Simulation summary

## one added water molecule (whole or as two hydroxyls) in amorphous InGaZnO4, at a site beside a void where it rests at charge 0 as two hydroxyls, with O bonded to Zn at 2.01 Å, Zn at 2.06 Å, In at 2.20 Å, and O bonded to Ga at 2.02 Å, In at 2.12 Å
DFT-r2SCAN results
remark: a learned potential made the glass; not checked against measurements, and a related check on crystals missed; one site in one model
energy of the hydroxyl pair with respect to the undissociated molecule: -0.22 eV